Crystal	System	Theory	Remark	k_B T² d ln k_des/dT for molecular desorption at 250 °C [eV]	log10 of the molecular desorption rate constant in s⁻¹ at 150 °C	log10 of the molecular desorption rate constant in s⁻¹ at 250 °C	log10 of the molecular desorption rate constant in s⁻¹ at 350 °C
clean TiN (100) facet	GaCl3 adsorbed on a full inhibitor layer of aniline (bound by aniline → C6H6N* + ½ H2; 4.5 per nm²), less one molecule per cell,, supercell area of 1.78 nm²	transition-state theory on optB88-vdW//r2SCAN+rVV10	not checked against measurements; with estimated vibrations	1.69	-2.7	1.2	3.8